{"compound": "CsNa2TaTeSe3", "space_group": "Cm", "method": "WC", "heat of formation [eV/atom]": -1.0}
{"compound": "zinc aluminum tin oxide (ZnAl2SnO6)", "space_group": "R3", "system": "R3 order with 77% unlike pairs", "method": "LDA", "calculated E_g [eV]": 2.9}